Simulation summary

According to HSE06 on r²SCAN geometries, an O atom (bonded to 1 In, 2 Ga and 1 Zn; 3.96 Å from the defect) at interstitial H (charge +1; as a hydroxyl; nearest metals Ga at 2.4 Å, In at 2.6 Å, In at 2.8 Å, Zn at 2.9 Å and Ga at 3.1 Å) in amorphous InGaZnO4 (cooled at 270 K/ps) (remark: such values missed their lab check; a learned potential made the glass) has a ¹⁷O quadrupolar coupling constant C_Q of -3.12 MHz.